Simulation summary

According to DFT (r2SCAN), monoclinic AlAgTe2O8 (C2/m) has an electron effective mass of 0.40 m_0. At the PET-OMAD-S (machine-learned potential) level, orthorhombic InB4P3As2 (Imm2) shows a G_H of 85.48 GPa, a Young's modulus E in the Hill approximation of 208.6 GPa, a ν_H of 0.220, a Vickers hardness (empirical model) of 12.91 GPa, a longitudinal sound speed in the polycrystalline material of 7.210 km/s and an isotropic aggregate V_S of 4.319 km/s.